Calculated properties

According to MEAM (force field), a (001) slab of orthorhombic intermetallic TiNiAl2 in Cmcm, orthorhombic (6.2 Å film) has a surface energy σ of 1.88 J/m2.
According to LDA, Lu(Hf) in trigonal Hf1 S4 Se2 Zr2 in P3m1, trigonal (1 in 4) (remark: doubtful: it includes the strain energy of another functional's geometry) has a substitution energy of 0.10 eV.
According to LDA, the (110) surface of CuGaGe in F-43m (6.1 Å film) has a D(E) averaged from about 0.2 eV below to about 0.2 eV above E_F of 0.505 states/eV per atom.
At the TM level, neutral Pt(i) in tetragonal Ba2IrPt3Ge4 (barium iridium platinum germanide) in P-4m2, tetragonal (30-atom cell) shows a D(E) averaged from about 0.4 eV below to about 0.4 eV above E_F of 0.487 states/eV per atom.